DFT results

According to AFQMC, monoclinic Bi1 In1 S2 (Cm) has a cohesion energy of 3.203 eV/atom.
According to AFQMC, triclinic Bi1 P2 S2 Sb1 (P1) has a cohesion energy of 3.128 eV/atom.